Calculations on Sr2Ni2BN3 (P4/mmm) with DFT (r2SCAN) yield a bulk modulus K of 89 GPa.
With DFT-PBEsol, we obtain for Na2Ho3Ir4Sn4Si6 (P4/mbm, No. 127) a bulk modulus K of 99 GPa.
With DFT (r2SCAN), we obtain for Au12As (R-3, No. 148) a bulk modulus K of 147 GPa.
With DFT (r2SCAN), we obtain for YZr2VO8 (I-4, No. 82) a bulk modulus K of 179 GPa.
Calculations on Hf10Ta2Be4HgSi8Te4 (P2/m, No. 10) with r²SCAN+rVV10 yield a bulk modulus K of 51 GPa.
Calculations on Sr4MgSiTe2Se (P63/mmc, No. 194) with DFT (r2SCAN) yield a bulk modulus K of 39 GPa.
Calculations on KGaSiSe4 (I222, No. 23) with r²SCAN+rVV10 yield a bulk modulus K of 20 GPa.
With DFT (r2SCAN), we obtain for Na3V(SO4)3 (R-3, No. 148) a bulk modulus K of 40 GPa.
With DFT (r2SCAN), we obtain for Pb3HfO8 (P-421m, No. 113) a bulk modulus K of 164 GPa.
Calculations on Ho2InGe2 (P4/mbm, No. 127) with DFT (r2SCAN) yield a bulk modulus K of 75 GPa.
Calculations on CaMgAlPN4 (Pc, No. 7) with DFT (r2SCAN) yield a bulk modulus K of 153 GPa.
With r²SCAN+rVV10, we obtain for Li3Sr4CuAs4 (P63/mmc) a bulk modulus K of 49 GPa.
Calculations on ZnBeSiO4 (R3, No. 146) with DFT (r2SCAN) yield a bulk modulus K of 165 GPa.
With r²SCAN+U, we obtain for V13O33 (Cm, No. 8) a bulk modulus K of 24 GPa.
With DFT (r2SCAN), we obtain for Y2Ge5 (Pmmn) a bulk modulus K of 80 GPa.
With DFT (r2SCAN), we obtain for KBa2IrO6 (P21/c, No. 14) a bulk modulus K of 74 GPa.
Calculations on Na6BaTi8O20 (R-3) with r²SCAN+U yield a bulk modulus K of 93 GPa.
With r²SCAN+rVV10, we obtain for Cs3HgCl5 (I4/mcm, No. 140) a bulk modulus K of 16 GPa.
Calculations on LiBiCuSbS4 (Pmn21, No. 31) with r²SCAN+D4 yield a bulk modulus K of 47 GPa.
With DFT (r2SCAN), we obtain for TaVN2 (P-6m2, No. 187) a bulk modulus K of 347 GPa.
Calculations on Sr2CeZrO6 (R3, No. 146) with DFT (r2SCAN) yield a bulk modulus K of 111 GPa.
Calculations on Ba13Nb14O42 (P-1, No. 2) with DFT (r2SCAN) yield a bulk modulus K of 187 GPa.
With r²SCAN+rVV10, we obtain for GaGeTe (R-3m) a bulk modulus K of 33 GPa.
With DFT (r2SCAN), we obtain for ScPd3 (P63/mmc, No. 194) a bulk modulus K of 158 GPa.
Calculations on CuVO4 (Imma, No. 74) with r²SCAN+U+rVV10 yield a bulk modulus K of 106 GPa.
Calculations on Mg3NiTi4N8 (R-3m, No. 166) with DFT (r2SCAN) yield a bulk modulus K of 224 GPa.
Calculations on LaCuBi2 (P4/nmm, No. 129) with r²SCAN+rVV10 yield a bulk modulus K of 65 GPa.
Calculations on Si24O47 (P2) with r²SCAN+rVV10 yield a bulk modulus K of 27 GPa.
Calculations on Ni6Mo2Sb2O17 (P-1, No. 2) with r²SCAN+U+rVV10 yield a bulk modulus K of 87 GPa.
With r²SCAN+rVV10, we obtain for Ti2Ru4SnGe (I41/amd, No. 141) a bulk modulus K of 242 GPa.
Calculations on NdScSi (I4/mmm) with r²SCAN+rVV10 yield a bulk modulus K of 73 GPa.
With DFT (r2SCAN), we obtain for ScZr2V3N3 (P4/mmm, No. 123) a bulk modulus K of 203 GPa.